Relaxed structures from a DFT study of interstitial H near the interface of Si2N2O on Si(001)

They can include metastable forms and reference structures, such as a clean host or a free molecule. Learned potentials proposed many of the starting structures, and made any amorphous part.

A periodic cell (H9N50O25Si161, charge -1), relaxed in r2SCAN:
245
Lattice="11.5491 0 0 0 11.5491 0 -0.0578 0.2343 28.0609" pbc="T T T"
O 7.362 7.54 0.086
N 11.267 0.237 0.167
N 3.368 3.158 0.198
Si 6.506 0.041 0.694
Si 9.114 3.956 0.72
Si 1.33 0.287 0.869
Si 1.367 7.743 0.925
Si 5.924 7.698 0.892
Si 9.653 0.135 0.994
Si 2.08 3.982 1.04
Si 10.485 7.793 1.027
Si 6.587 3.946 1.258
Si 1.895 9.792 2.042
Si 9.683 5.842 2.112
Si 5.969 9.721 2.106
Si 5.902 1.91 2.176
Si 9.524 2.112 2.239
Si 9.755 9.691 2.245
Si 1.998 5.931 2.317
Si 5.821 5.86 2.33
Si 1.706 2.075 2.356
Si 3.848 1.967 3.435
Si 3.908 9.779 3.378
Si 0.006 5.779 3.586
Si 7.807 5.937 3.59
Si 7.804 9.643 3.589
Si 0.096 9.756 3.618
Si 7.698 1.952 3.675
Si 11.392 2.046 3.695
Si 3.901 5.917 3.651
Si 3.869 0.089 4.856
Si 3.876 3.893 4.86
Si 7.728 3.957 4.917
Si 0.038 7.769 4.916
Si 3.905 7.892 4.892
Si 0.001 0.098 5
Si 11.525 3.943 5.028
Si 7.765 7.785 5.016
Si 7.755 11.571 4.977
Si 5.786 3.948 6.248
Si 1.969 0.093 6.28
Si 5.781 0.071 6.264
Si 1.968 3.906 6.261
Si 9.6 3.945 6.343
Si 1.974 7.804 6.269
Si 5.794 7.822 6.313
Si 9.691 7.791 6.349
Si 9.644 11.598 6.367
Si 1.959 2.011 7.647
Si 5.792 2.022 7.612
Si 1.97 5.838 7.605
Si 5.762 5.852 7.639
Si 9.624 2.009 7.678
Si 9.631 5.851 7.698
Si 1.945 9.721 7.651
Si 5.779 9.74 7.677
Si 9.651 9.7 7.733
Si 0.022 2.012 9.003
Si 3.877 2.034 8.997
Si 7.689 2.016 9.014
Si 0.05 5.811 8.99
Si 3.848 5.827 9.014
Si 7.681 5.842 9.024
Si 0.046 9.709 9.05
Si 3.857 9.731 9.036
Si 7.692 9.732 9.054
Si 0.04 7.729 10.332
Si 3.845 7.762 10.336
Si 0.023 0.112 10.38
Si 3.861 0.142 10.377
Si 7.686 0.128 10.409
Si 0.025 3.909 10.404
Si 3.84 3.915 10.419
Si 7.686 3.911 10.413
Si 7.669 7.773 10.356
Si 9.638 7.735 11.634
Si 9.64 0.114 11.728
Si 1.942 0.178 11.741
Si 5.743 7.73 11.707
Si 1.943 7.763 11.706
Si 5.753 0.136 11.777
Si 1.918 3.906 11.823
Si 5.756 3.888 11.793
Si 9.635 3.9 11.763
Si 9.639 9.661 12.946
Si 1.92 9.749 12.961
Si 5.709 9.681 12.985
Si 5.764 5.821 13.117
Si 1.938 5.877 13.123
Si 9.59 5.866 13.057
Si 9.672 1.988 13.18
Si 1.907 2.007 13.274
Si 5.737 2.018 13.259
Si 7.679 9.541 14.202
Si 3.786 9.702 14.341
Si 0.009 9.83 14.282
Si 11.503 5.996 14.391
Si 7.748 1.942 14.53
Si 3.866 5.807 14.511
Si 7.693 5.777 14.472
Si -0.023 2.045 14.697
Si 3.804 1.992 14.714
Si 7.661 11.365 15.588
Si 7.602 7.75 15.734
Si 3.781 7.807 15.721
Si -0.021 8.001 15.669
Si 7.824 3.888 15.909
Si -0.001 4.194 15.852
Si 3.8 11.445 15.912
Si 11.437 11.496 15.944
Si 3.808 4.012 16.084
Si 9.555 8.222 16.913
Si 5.847 10.688 16.889
Si 1.853 7.868 17.079
Si 5.651 8.173 17.065
Si 5.887 3.675 17.219
Si 9.357 11.117 17.165
Si 9.737 4.419 17.33
Si 1.796 4.646 17.323
Si 1.823 11.103 17.256
O 9.258 1.008 17.991
N 1.679 6.307 18.023
N 1.902 9.444 17.979
N 9.092 9.591 18.056
N 6.059 2.193 18.25
H 10.084 3.349 18.29
O 5.312 7.266 18.434
O 1.495 3.496 18.475
Si 9.758 6.582 18.47
N 1.913 0.65 18.605
N 6.294 4.694 18.62
Si 6.13 0.493 18.715
N 8.246 7.155 19.092
Si 1.712 2.198 19.413
Si 5.487 5.973 19.427
Si 8.821 1.451 19.477
Si 6.62 3.259 19.495
Si 8.287 8.85 19.483
N 11.005 7.048 19.649
N 4.834 11.197 19.587
Si 3.296 0.333 19.715
Si 1.099 6.555 19.676
Si 1.641 9.45 19.683
N 7.465 0.476 19.866
N 8.22 3.012 19.948
H 7.895 6.674 19.916
O 6.801 9.38 19.939
N 3.357 2.041 19.961
N 4.092 5.131 19.995
O 0.062 9.653 20.019
N 2.088 7.906 20.337
O 10.097 1.154 20.427
N 2.502 10.618 20.611
Si 4.098 3.403 20.661
Si 10.833 8.405 20.729
Si 5.483 9.999 20.743
O 5.692 3.115 20.835
N 1.32 5.297 20.752
O 6.255 6.463 20.836
N 0.779 2.48 20.913
N 9.213 8.792 20.945
Si 2.971 5.461 21.234
N 4.708 8.572 21.425
Si 7.445 0.337 21.584
Si 10.816 2.059 21.57
Si 8.403 3.265 21.666
O 10.015 3.488 21.756
Si 1.308 3.892 21.768
Si 3.055 8.115 21.811
N 3.029 3.866 21.864
N 5.98 11.129 21.982
H 7.669 4.446 22.094
Si 5.883 7.437 22.117
O -0.036 8.211 22.194
Si 2.382 10.757 22.289
N 8.663 10.978 22.325
N 7.993 1.775 22.471
N 3.006 6.566 22.512
Si 8.66 9.295 22.485
O 3.559 11.725 22.73
N 7.163 8.435 22.765
O 1.016 11.377 22.832
N 2.586 9.241 22.997
Si 5.085 0.313 23.221
N 10.703 1.411 23.184
Si 9.089 0.719 23.396
N 5.094 2.029 23.353
H 5.966 2.534 23.432
N 0.749 4.278 23.382
N 5.321 6.393 23.467
H 6.814 8.725 23.68
Si 11.07 8.091 23.758
Si 0.741 1.049 23.87
N 2.098 2.117 23.911
O 7.856 5.933 23.924
N 10.463 6.524 23.917
N 9.714 9.158 23.912
Si 3.712 5.95 23.995
Si 3.772 2.585 24.256
N 3.389 4.292 24.437
Si 11.278 5.127 24.379
Si 6.424 5.947 24.643
Si 1.773 3.664 24.658
Si 2.199 9.342 24.661
Si 9.166 5.923 24.826
N 5.362 11.326 24.812
N 0.861 8.215 24.853
H 1.823 10.696 24.946
N 8.47 11.586 24.888
N 9.864 4.351 24.965
H 5.197 10.37 25.096
O 6.22 4.465 25.258
Si 9.151 10.057 25.274
O 0.482 0.628 25.412
N 3.185 6.768 25.419
N 0.651 5.51 25.831
O 6.391 7.102 25.795
O 3.459 9.266 25.759
N 4 2.006 25.9
Si 1.486 6.965 25.884
O 7.993 9.206 26.047
Si 5.324 0.947 26.068
N 6.759 1.937 26.092
O 8.896 6.724 26.216
N 9.746 1.749 26.299
N 1.416 3.152 26.279
O 10.323 10.489 26.316
Si 8.195 1.015 26.352
Si 9.718 3.453 26.414
Si 10.912 0.478 26.542
Si 6.73 3.6 26.554
Si 7.67 7.723 26.586
Si 3.539 7.912 26.68
Si 2.758 2.309 27.038
N 8.268 3.911 27.148
Si 0.645 4.381 27.255
N 1.967 7.658 27.395
O 5.376 11.704 27.501
O 2.275 0.873 27.673
N 10.617 4.058 27.718
H 10.035 8.156 27.668
O 5.815 4.147 27.777
O 4.687 7.967 27.792
N 8.092 0.342 27.998
H 4.197 3.836 28.023

A periodic cell (H9N50O25Si161, net moment 1 μB), relaxed in r2SCAN:
245
Lattice="11.5491 0 0 0 11.5491 0 -0.0578 0.2343 28.0609" pbc="T T T"
O 7.366 7.541 0.084
N 11.278 0.224 0.16
N 3.37 3.114 0.224
Si 9.462 3.935 0.723
Si 6.521 11.477 0.667
Si 4.923 3.407 0.837
Si 1.338 0.266 0.865
Si 1.378 7.739 0.907
Si 5.92 7.695 0.867
Si 9.665 0.102 0.977
Si 10.495 7.816 0.991
Si 2.056 3.948 1.077
H 4.715 4.557 1.783
Si 1.893 9.78 2.042
Si 5.808 1.736 2.132
Si 9.677 5.886 2.095
Si 5.962 9.674 2.099
Si 9.517 2.074 2.236
Si 9.756 9.682 2.249
Si 2 5.934 2.316
Si 1.666 2.04 2.377
Si 5.8 6.019 2.422
Si 3.897 9.769 3.379
Si 3.795 1.91 3.489
Si 7.628 2.033 3.585
Si 0.001 5.773 3.584
Si 7.801 5.918 3.568
Si 7.793 9.644 3.574
Si 0.093 9.749 3.618
Si 11.362 2.037 3.724
Si 3.872 5.967 3.709
Si 3.827 0.048 4.895
Si 7.706 0.068 4.905
Si 3.866 3.894 4.853
Si 7.703 3.971 4.914
Si 0.015 7.769 4.918
Si 3.87 7.926 4.936
Si 11.517 0.082 5.01
Si 11.505 3.945 5.033
Si 7.751 7.785 4.998
Si 1.927 0.083 6.302
Si 5.766 0.077 6.254
Si 9.588 0.067 6.336
Si 1.956 3.908 6.257
Si 9.578 3.949 6.341
Si 5.765 3.955 6.25
Si 1.937 7.812 6.292
Si 5.786 7.824 6.311
Si 9.666 7.796 6.347
Si 1.941 2.015 7.647
Si 5.778 2.026 7.607
Si 1.954 5.838 7.608
Si 5.749 5.858 7.64
Si 9.604 2.013 7.671
Si 9.61 5.857 7.694
Si 1.907 9.721 7.674
Si 5.776 9.745 7.67
Si 9.615 9.717 7.715
Si 0.002 2.017 8.999
Si 3.863 2.037 8.992
Si 7.673 2.02 9.012
Si 0.03 5.813 8.986
Si 3.835 5.83 9.013
Si 7.667 5.846 9.025
Si 3.844 9.734 9.027
Si 0.005 9.724 9.051
Si 7.676 9.737 9.057
Si 0.018 7.736 10.324
Si 3.836 7.767 10.33
Si 0.005 0.122 10.381
Si 3.851 0.144 10.37
Si 7.674 0.134 10.408
Si 0.009 3.913 10.401
Si 3.829 3.917 10.416
Si 7.674 3.914 10.411
Si 7.657 7.776 10.356
Si 9.624 7.738 11.634
Si 9.626 0.121 11.729
Si 1.931 0.183 11.733
Si 5.731 7.734 11.704
Si 1.928 7.771 11.694
Si 5.741 0.141 11.773
Si 1.906 3.91 11.816
Si 5.745 3.892 11.79
Si 9.623 3.904 11.762
Si 9.633 9.665 12.941
Si 5.702 9.685 12.98
Si 1.914 9.754 12.952
Si 5.756 5.825 13.112
Si 1.93 5.884 13.112
Si 9.582 5.869 13.056
Si 9.664 1.994 13.179
Si 1.9 2.012 13.267
Si 5.729 2.022 13.255
Si 7.674 9.546 14.196
Si 3.78 9.706 14.334
Si 0.005 9.834 14.274
Si 11.499 5.999 14.385
Si 7.741 1.946 14.527
Si 3.858 5.811 14.503
Si 7.685 5.781 14.468
Si -0.026 2.048 14.691
Si 3.797 1.996 14.708
Si 7.66 11.37 15.582
Si 3.78 7.811 15.714
Si 7.601 7.754 15.727
Si -0.019 8.005 15.661
Si 0 4.197 15.845
Si 7.824 3.893 15.904
Si 3.797 11.449 15.904
Si 11.438 11.499 15.936
Si 3.807 4.015 16.077
Si 9.558 8.226 16.901
Si 5.846 10.693 16.88
Si 1.855 7.872 17.073
Si 5.65 8.179 17.057
Si 5.889 3.677 17.213
Si 1.824 11.105 17.249
Si 9.361 11.122 17.156
Si 9.739 4.421 17.322
Si 1.799 4.649 17.317
O 9.27 1.016 17.981
N 1.685 6.31 18.018
N 1.905 9.448 17.976
N 9.099 9.594 18.046
N 6.066 2.197 18.247
H 10.086 3.354 18.284
O 5.313 7.271 18.427
O 1.498 3.503 18.475
Si 9.764 6.585 18.456
N 1.919 0.653 18.599
N 6.297 4.698 18.613
Si 6.14 0.496 18.705
N 8.253 7.156 19.082
Si 1.719 2.201 19.404
Si 5.491 5.978 19.416
Si 8.831 1.461 19.465
Si 6.625 3.265 19.49
Si 8.294 8.851 19.468
N 11.013 7.055 19.635
N 4.844 11.203 19.58
Si 3.306 0.338 19.703
Si 1.106 6.562 19.667
Si 1.652 9.456 19.68
N 7.481 0.478 19.854
N 8.226 3.019 19.946
H 7.904 6.675 19.907
O 6.807 9.381 19.921
N 3.362 2.044 19.957
N 4.095 5.135 19.986
O 0.074 9.662 20.023
N 2.098 7.91 20.333
O 10.103 1.162 20.422
N 2.519 10.625 20.608
Si 4.103 3.409 20.65
Si 10.84 8.409 20.716
Si 5.494 9.999 20.728
O 5.697 3.122 20.832
N 1.322 5.311 20.757
O 6.262 6.464 20.826
N 0.786 2.486 20.909
N 9.22 8.795 20.935
Si 2.979 5.467 21.227
N 4.718 8.576 21.421
Si 7.466 0.336 21.57
Si 10.824 2.066 21.562
Si 8.411 3.27 21.661
O 10.024 3.495 21.761
Si 1.312 3.9 21.756
Si 3.066 8.117 21.803
N 3.031 3.871 21.857
N 6.001 11.128 21.964
H 7.677 4.446 22.104
Si 5.896 7.439 22.103
O -0.032 8.2 22.183
Si 2.404 10.76 22.283
N 8.68 10.98 22.326
N 8.008 1.775 22.464
N 3.032 6.567 22.509
Si 8.668 9.296 22.472
N 7.16 8.46 22.744
O 1.037 11.383 22.827
O 3.587 11.707 22.758
N 2.589 9.241 22.988
Si 5.122 0.307 23.209
N 10.721 1.418 23.18
N 5.134 2.022 23.35
Si 9.105 0.725 23.386
H 6.003 2.538 23.383
N 0.759 4.266 23.395
N 5.355 6.375 23.462
H 6.79 8.78 23.64
Si 11.088 8.089 23.745
Si 0.763 1.058 23.857
N 2.138 2.109 23.9
O 7.905 6.034 23.879
N 10.503 6.515 23.932
N 9.723 9.145 23.905
Si 3.746 5.949 23.982
Si 3.814 2.573 24.246
N 3.443 4.285 24.426
Si 11.285 5.107 24.398
Si 1.828 3.656 24.623
Si 6.485 5.973 24.629
Si 2.209 9.352 24.649
Si 9.183 5.956 24.821
N 0.873 8.222 24.845
N 5.441 11.339 24.798
H 1.825 10.701 24.948
N 8.5 11.596 24.891
N 9.841 4.366 25.008
H 5.315 10.38 25.093
O 6.46 4.494 25.286
Si 9.176 10.058 25.261
O 0.503 0.673 25.412
N 3.198 6.762 25.405
O 3.472 9.269 25.745
N 0.666 5.518 25.84
O 6.404 7.14 25.771
N 4.036 1.982 25.895
Si 1.501 6.975 25.864
Si 5.38 0.952 26.054
O 8.028 9.219 26.062
N 6.806 1.97 26.155
O 8.895 6.717 26.229
N 9.756 1.76 26.328
N 1.504 3.165 26.261
O 10.361 10.493 26.291
Si 8.217 1.003 26.36
Si 9.716 3.455 26.442
Si 10.933 0.482 26.532
Si 6.816 3.636 26.64
Si 7.678 7.738 26.583
Si 3.551 7.912 26.656
Si 2.794 2.278 27.023
Si 0.758 4.392 27.214
N 8.325 3.908 27.368
N 1.98 7.657 27.382
O 5.41 11.659 27.461
H 10.035 8.176 27.638
O 2.292 0.858 27.673
N 10.742 4.021 27.684
O 5.732 4.216 27.67
O 4.692 7.952 27.772
N 8.11 0.293 27.991

A periodic cell (H9N50O25Si161, net moment 1 μB), relaxed in r2SCAN:
245
Lattice="11.5491 0 0 0 11.5491 0 -0.0578 0.2343 28.0609" pbc="T T T"
O 7.356 7.538 0.089
N 11.273 0.228 0.165
N 3.394 3.146 0.201
Si 9.376 3.936 0.722
Si 6.517 11.549 0.675
Si 1.335 0.273 0.868
Si 1.371 7.742 0.914
Si 5.915 7.711 0.877
Si 9.661 0.11 0.984
Si 2.098 3.972 1.046
Si 10.486 7.809 1.004
Si 6.245 3.913 1.313
Si 1.893 9.784 2.043
Si 9.659 5.877 2.103
Si 5.962 9.714 2.113
Si 5.868 1.823 2.192
Si 9.513 2.077 2.248
Si 1.989 5.928 2.312
Si 9.755 9.684 2.252
Si 1.698 2.062 2.351
Si 5.785 5.908 2.358
Si 3.899 9.775 3.383
Si 3.818 1.952 3.461
Si -0.007 5.769 3.581
Si 7.789 5.921 3.589
Si 7.8 9.639 3.589
Si 0.096 9.752 3.619
Si 7.679 1.959 3.672
Si 11.389 2.049 3.701
Si 3.866 5.923 3.681
Si 3.856 0.074 4.874
Si 3.866 3.889 4.871
Si 7.715 3.953 4.925
Si 0.025 7.765 4.913
Si 3.894 7.901 4.909
Si -0.008 0.093 5
Si 11.512 3.943 5.033
Si 7.755 7.781 5.012
Si 7.746 11.57 4.973
Si 1.954 0.089 6.289
Si 5.776 0.068 6.268
Si 1.956 3.903 6.268
Si 5.774 3.946 6.258
Si 9.589 3.941 6.348
Si 1.957 7.798 6.274
Si 5.789 7.818 6.318
Si 9.68 7.785 6.348
Si 9.634 11.598 6.365
Si 5.784 2.018 7.617
Si 1.962 5.835 7.611
Si 5.755 5.85 7.645
Si 1.948 2.008 7.653
Si 9.616 2.005 7.681
Si 9.622 5.848 7.701
Si 1.929 9.715 7.656
Si 5.776 9.736 7.68
Si 9.64 9.697 7.729
Si 0.012 2.01 9.007
Si 3.869 2.031 8.999
Si 7.682 2.013 9.018
Si 0.041 5.808 8.992
Si 3.841 5.824 9.018
Si 7.675 5.839 9.029
Si 3.848 9.727 9.035
Si 0.032 9.707 9.052
Si 7.686 9.73 9.057
Si 0.033 7.727 10.333
Si 3.84 7.76 10.337
Si 0.014 0.11 10.382
Si 3.854 0.138 10.376
Si 7.68 0.126 10.412
Si 0.018 3.907 10.407
Si 3.834 3.912 10.422
Si 7.68 3.909 10.416
Si 7.664 7.771 10.358
Si 9.632 7.733 11.636
Si 9.633 0.112 11.731
Si 1.936 0.176 11.74
Si 5.738 7.729 11.707
Si 1.937 7.762 11.706
Si 5.746 0.134 11.777
Si 1.912 3.904 11.824
Si 5.751 3.886 11.794
Si 9.629 3.898 11.766
Si 9.635 9.659 12.946
Si 1.916 9.747 12.959
Si 5.705 9.679 12.985
Si 5.76 5.819 13.117
Si 1.934 5.876 13.123
Si 9.586 5.864 13.059
Si 9.668 1.986 13.181
Si 1.902 2.005 13.273
Si 5.732 2.016 13.259
Si 7.676 9.539 14.201
Si 3.783 9.701 14.339
Si 0.006 9.829 14.28
Si 11.5 5.994 14.391
Si 7.744 1.94 14.53
Si 3.862 5.806 14.51
Si 7.689 5.775 14.472
Si -0.026 2.043 14.696
Si 3.8 1.99 14.713
Si 7.659 11.364 15.586
Si 7.6 7.748 15.732
Si 3.779 7.806 15.719
Si -0.022 8 15.666
Si 7.823 3.887 15.908
Si -0.003 4.192 15.85
Si 3.797 11.444 15.91
Si 11.435 11.495 15.941
Si 3.805 4.01 16.082
Si 9.555 8.221 16.908
Si 5.845 10.686 16.885
Si 1.852 7.868 17.076
Si 5.649 8.173 17.062
Si 5.886 3.673 17.216
Si 9.358 11.116 17.162
Si 9.736 4.416 17.329
Si 1.795 4.646 17.321
Si 1.822 11.102 17.252
O 9.262 1.009 17.987
N 1.679 6.306 18.021
N 1.901 9.445 17.978
N 9.093 9.589 18.052
N 6.059 2.192 18.25
H 10.084 3.348 18.291
O 5.31 7.267 18.433
O 1.495 3.499 18.478
Si 9.757 6.581 18.463
N 1.915 0.65 18.602
N 6.291 4.693 18.617
Si 6.132 0.492 18.709
N 8.246 7.153 19.09
Si 1.712 2.198 19.408
Si 5.486 5.973 19.422
Si 8.822 1.454 19.471
Si 6.618 3.26 19.493
Si 8.286 8.848 19.476
N 11.006 7.052 19.642
N 4.837 11.198 19.584
Si 3.299 0.334 19.707
Si 1.099 6.558 19.67
Si 1.644 9.453 19.682
N 7.47 0.474 19.861
N 8.218 3.013 19.948
H 7.899 6.672 19.915
O 6.801 9.378 19.933
N 3.355 2.041 19.962
N 4.089 5.132 19.992
O 0.066 9.658 20.025
N 2.09 7.907 20.335
O 10.094 1.155 20.427
N 2.51 10.621 20.611
Si 4.096 3.405 20.656
Si 10.833 8.406 20.722
Si 5.485 9.997 20.735
O 5.69 3.117 20.835
N 1.316 5.304 20.756
O 6.254 6.46 20.834
N 0.777 2.482 20.911
N 9.213 8.792 20.942
Si 2.97 5.463 21.23
N 4.709 8.572 21.425
Si 7.452 0.334 21.577
Si 10.816 2.062 21.566
Si 8.403 3.266 21.662
O 10.015 3.49 21.762
Si 1.303 3.897 21.759
Si 3.056 8.115 21.805
N 3.024 3.868 21.861
N 5.987 11.125 21.975
H 7.668 4.444 22.101
Si 5.886 7.436 22.109
O -0.04 8.201 22.19
Si 2.391 10.757 22.286
N 8.666 10.977 22.33
N 7.996 1.774 22.468
N 3.014 6.566 22.512
Si 8.659 9.293 22.478
N 7.158 8.444 22.757
O 1.022 11.377 22.829
O 3.57 11.707 22.76
N 2.58 9.239 22.991
Si 5.104 0.308 23.218
N 10.709 1.414 23.184
Si 9.093 0.723 23.389
N 5.114 2.024 23.351
H 5.981 2.54 23.384
N 0.746 4.271 23.391
N 5.333 6.382 23.469
H 6.79 8.761 23.656
Si 11.075 8.09 23.751
Si 0.749 1.051 23.86
N 2.117 2.109 23.901
O 7.873 5.979 23.909
N 10.476 6.519 23.929
N 9.713 9.15 23.911
Si 3.723 5.949 23.986
Si 3.791 2.579 24.244
N 3.413 4.288 24.431
Si 11.275 5.117 24.393
Si 1.798 3.652 24.631
Si 6.447 5.97 24.643
Si 2.198 9.349 24.65
Si 9.168 5.944 24.828
N 0.862 8.22 24.85
N 5.409 11.343 24.813
H 1.819 10.699 24.948
N 8.484 11.594 24.893
N 9.843 4.361 25
H 5.265 10.386 25.108
O 6.334 4.496 25.308
Si 9.163 10.059 25.267
O 0.493 0.654 25.413
N 3.188 6.76 25.418
O 3.463 9.268 25.746
N 0.644 5.525 25.842
O 6.39 7.139 25.783
N 4.018 2.005 25.896
Si 1.488 6.975 25.874
Si 5.352 0.965 26.063
N 6.788 1.968 26.139
O 8.013 9.219 26.067
O 8.884 6.718 26.231
N 9.752 1.754 26.32
N 1.458 3.162 26.262
O 10.342 10.492 26.305
Si 8.208 1.008 26.356
Si 9.722 3.45 26.434
Si 10.924 0.478 26.537
Si 6.787 3.626 26.618
Si 7.67 7.738 26.587
Si 3.541 7.917 26.664
Si 2.773 2.292 27.03
Si 0.722 4.397 27.229
N 8.31 3.905 27.304
N 1.971 7.662 27.389
O 5.392 11.697 27.484
H 10.03 8.17 27.65
O 2.284 0.87 27.677
N 10.704 4.027 27.703
O 5.791 4.206 27.765
O 4.684 7.97 27.783
H 4.085 3.938 27.86
N 8.102 0.316 27.996

A periodic cell (H9N50O25Si161, charge +1), relaxed in r2SCAN:
245
Lattice="11.5491 0 0 0 11.5491 0 -0.0578 0.2343 28.0609" pbc="T T T"
O 7.353 7.489 0.11
N 11.318 0.222 0.172
N 3.497 3.361 0.34
Si 9.48 3.892 0.735
Si 6.534 11.477 0.68
Si 1.369 0.343 0.901
Si 5.104 3.702 0.922
Si 5.911 7.639 0.912
Si 9.692 0.091 0.993
Si 1.35 7.795 0.968
Si 10.466 7.807 1.005
Si 2.07 4.02 1.155
Si 5.811 1.809 2.102
Si 9.622 5.86 2.083
Si 5.966 9.655 2.125
Si 1.9 9.832 2.066
Si 5.591 5.705 2.199
Si 9.516 2.052 2.263
Si 9.752 9.675 2.264
Si 1.669 2.085 2.426
Si 1.923 5.98 2.378
Si 3.9 9.761 3.398
Si 3.808 1.919 3.49
Si 7.649 5.812 3.457
Si 7.615 1.987 3.599
Si 11.47 5.777 3.607
Si 7.789 9.621 3.591
Si 0.086 9.755 3.632
Si 3.829 5.93 3.7
Si 11.353 2.046 3.751
Si 3.829 0.051 4.897
Si 3.831 3.881 4.876
Si 7.669 3.935 4.904
Si 7.682 7.702 4.924
Si 11.532 7.768 4.926
Si 3.866 7.897 4.926
Si 7.695 11.585 4.925
Si 11.508 0.082 5.024
Si 11.473 3.95 5.057
Si 1.924 0.075 6.303
Si 5.755 0.063 6.268
Si 1.927 3.896 6.277
Si 5.741 3.939 6.256
Si 9.539 3.938 6.344
Si 1.923 7.786 6.28
Si 5.768 7.803 6.309
Si 9.603 7.75 6.306
Si 9.575 11.601 6.346
Si 5.76 2.013 7.616
Si 1.938 5.828 7.618
Si 5.733 5.842 7.644
Si 1.921 2 7.658
Si 9.58 1.999 7.675
Si 9.585 5.841 7.697
Si 1.898 9.701 7.661
Si 5.76 9.725 7.671
Si 9.575 9.678 7.691
Si 3.846 2.026 8.999
Si 7.655 2.01 9.02
Si 11.529 2.004 9.002
Si 0.01 5.801 8.987
Si 3.821 5.819 9.02
Si 7.648 5.835 9.033
Si 3.828 9.716 9.026
Si 11.529 9.693 9.025
Si 7.657 9.723 9.06
Si 0.005 7.723 10.325
Si 3.825 7.756 10.337
Si -0.018 0.096 10.366
Si 3.837 0.129 10.369
Si 7.659 0.121 10.411
Si -0.005 3.901 10.403
Si 3.817 3.907 10.421
Si 7.661 3.905 10.418
Si 7.643 7.766 10.363
Si 9.613 7.729 11.638
Si 9.614 0.108 11.729
Si 1.913 0.167 11.724
Si 5.72 7.726 11.713
Si 1.917 7.76 11.698
Si 5.727 0.131 11.775
Si 1.894 3.901 11.818
Si 5.734 3.884 11.795
Si 9.612 3.895 11.765
Si 9.625 9.657 12.947
Si 1.907 9.745 12.954
Si 5.696 9.679 12.987
Si 5.748 5.816 13.119
Si 1.923 5.873 13.118
Si 9.575 5.861 13.06
Si 9.656 1.984 13.178
Si 1.89 1.998 13.262
Si 5.722 2.013 13.257
Si 7.669 9.545 14.204
Si 3.774 9.701 14.338
Si 0.001 9.829 14.277
Si 11.493 5.99 14.389
Si 7.735 1.941 14.528
Si 3.852 5.802 14.512
Si 7.678 5.777 14.473
Si 3.79 1.989 14.707
Si 11.517 2.04 14.689
Si 7.663 11.37 15.593
Si 3.781 7.807 15.717
Si 7.598 7.752 15.731
Si -0.02 7.998 15.661
Si 0.001 4.186 15.847
Si 7.822 3.888 15.905
Si 3.8 11.448 15.907
Si 11.437 11.498 15.937
Si 3.808 4.003 16.088
Si 9.559 8.225 16.899
Si 5.849 10.697 16.892
Si 1.856 7.871 17.07
Si 5.652 8.184 17.06
Si 5.897 3.673 17.227
Si 1.827 11.116 17.246
Si 9.369 11.124 17.166
Si 9.739 4.414 17.32
Si 1.799 4.643 17.319
O 9.292 1.013 18.005
N 1.692 6.305 18.021
N 1.904 9.453 17.972
N 9.108 9.591 18.054
N 6.087 2.2 18.272
H 10.078 3.354 18.296
Si 9.766 6.579 18.446
O 5.32 7.28 18.439
O 1.489 3.525 18.507
N 1.94 0.679 18.591
N 6.305 4.698 18.629
Si 6.164 0.5 18.719
N 8.262 7.151 19.089
Si 1.728 2.216 19.418
Si 5.505 5.987 19.418
Si 8.854 1.466 19.486
Si 6.642 3.272 19.512
Si 8.304 8.846 19.469
N 11.021 7.049 19.629
N 4.863 11.222 19.606
Si 3.322 0.358 19.694
Si 1.111 6.557 19.662
Si 1.658 9.458 19.67
N 7.505 0.479 19.876
H 7.93 6.669 19.919
O 6.821 9.382 19.932
N 3.37 2.063 19.975
N 8.241 3.021 19.981
N 4.106 5.155 20.006
O 0.085 9.656 20.04
N 2.116 7.908 20.328
O 10.125 1.173 20.451
N 2.517 10.643 20.585
Si 4.116 3.425 20.667
Si 10.847 8.395 20.708
Si 5.517 10.015 20.735
N 1.324 5.328 20.79
O 6.278 6.472 20.833
O 5.708 3.137 20.855
N 9.231 8.783 20.941
N 0.808 2.494 20.951
Si 2.982 5.486 21.232
N 4.734 8.59 21.434
Si 7.5 0.333 21.589
Si 10.845 2.069 21.597
Si 8.431 3.265 21.694
O 10.045 3.496 21.809
Si 1.329 3.916 21.784
Si 3.082 8.135 21.783
N 3.05 3.898 21.883
N 6.037 11.12 21.989
H 7.691 4.435 22.145
Si 5.926 7.461 22.093
O -0.019 8.163 22.175
Si 2.413 10.79 22.25
N 8.721 10.975 22.339
N 8.036 1.766 22.498
N 3.04 6.592 22.533
Si 8.694 9.293 22.477
O 3.611 11.72 22.715
N 7.179 8.472 22.754
N 2.571 9.264 22.945
O 1.07 11.386 22.874
Si 5.135 0.301 23.211
N 10.753 1.415 23.222
Si 9.132 0.711 23.414
N 5.173 2.013 23.38
H 6.055 2.505 23.428
N 0.815 4.277 23.462
N 5.39 6.381 23.464
H 6.791 8.817 23.633
Si 11.098 8.059 23.726
Si 0.797 1.061 23.898
Si 3.808 5.9 23.912
O 7.951 6.064 23.876
N 9.751 9.122 23.913
N 2.201 2.092 23.952
N 10.535 6.493 23.963
Si 3.88 2.559 24.302
N 3.509 4.281 24.441
Si 11.317 5.101 24.46
Si 1.891 3.63 24.643
Si 6.534 5.957 24.62
Si 2.215 9.352 24.591
Si 9.207 5.934 24.842
N 0.921 8.198 24.818
N 5.389 11.34 24.815
N 8.509 11.55 24.906
N 9.874 4.345 25.034
H 1.887 10.68 25.033
H 5.326 10.375 25.108
O 6.544 4.452 25.219
Si 9.203 10.023 25.279
O 0.572 0.691 25.464
N 3.248 6.567 25.578
O 3.534 9.071 25.565
O 6.417 7.09 25.794
N 4.117 2.057 25.973
N 0.604 5.581 25.953
Si 1.402 7.033 25.959
Si 5.41 0.95 26.079
N 6.849 1.938 26.148
H 3.334 5.684 26.096
O 8.067 9.172 26.09
N 9.785 1.72 26.313
N 1.635 3.279 26.321
O 8.904 6.67 26.26
O 10.412 10.472 26.281
Si 8.247 0.964 26.372
Si 10.97 0.462 26.55
Si 9.75 3.412 26.457
Si 6.866 3.608 26.6
Si 7.69 7.696 26.614
Si 3.556 7.941 26.717
Si 2.934 2.443 27.147
Si 0.77 4.412 27.288
N 8.357 3.866 27.369
N 1.985 7.733 27.413
O 5.44 11.625 27.46
O 5.763 4.24 27.561
H 10.038 8.182 27.643
N 10.775 3.937 27.715
O 2.383 1.032 27.785
O 4.714 8.049 27.777
N 8.134 0.275 28.006
